formula & system & theory & highest ν$_{harm}$ [cm^-1] \\
\hline
aqueous [In(C$_{10}$H$_{12}$N$_2$O$_8$)(H$_2$O)$_2$]⁻ ion & dodecahedral, singlet, ligand bound by 2 amine N and 4 carboxyl O; ligand, in any protonation state: ethylenediaminetetraacetate & B3LYP-D4/C-PCM with no outer waters & 3819 \\
[ZnCl$_4$]²⁻ anion in water & tetrahedral configuration, multiplicity 1 & B3LYP-D4/C-PCM with no outer waters & 257 \\
aqueous [Pb(NH3)2(H2O)2]²⁺ & distorted seesaw, singlet & B3LYP-D4/C-PCM with no outer waters & 3829 \\
aqueous [TeF$_5$]⁻ ion & distorted SPY-5, singlet & B3LYP-D4/C-PCM with no outer waters & 562 \\
[Sb(C$_2$O$_4$)(OH)(H$_2$O)] in water & distorted seesaw, singlet, ligand bound by 2 carboxyl O; ligand, in any protonation state: oxalate & B3LYP-D4/C-PCM with no outer waters & 3800 \\
[Hg(C$_2$H$_3$N$_3$)(H$_2$O)$_5$]²⁺(aq) & octahedral, singlet, ligand bound by 1 ring N, protonated at ring N; ligand, in any protonation state: 1,2,4-triazole & B3LYP-D4/C-PCM with no outer waters & 3830 \\
[Sc(H$_2$O)$_7$]³⁺(aq) & capped octahedral, singlet & B3LYP-D4/C-PCM with no outer waters & 3821 \\
aqueous-phase C$_4$H$_6$NO$_4$⁻ & singlet, protonated at amine N; ligand, in any protonation state: L-aspartate & B3LYP-D4/C-PCM with no outer waters & 3511 \\